Calculated properties

Crystal	Space group	Theory	Hole density-of-states effective mass [mₑ]	NV (300 K) [cm^-3]	Energy separation between the two highest valence bands [eV]
orthorhombic GePH	Cmc2₁	r2SCAN+rVV10	3.0	1.3e+20	0.37